DFT results

GW (G₀W₀@r²SCAN) run on Y2CoAgO6 (R-3), fixed Y2CoCuO6 cell (remark: doubtful) finished: computed band gap Eg = 0.7 eV
DFT-LDA run on InAlSbAs (Pmm2) finished: atomic volume = 28 Å^3/atom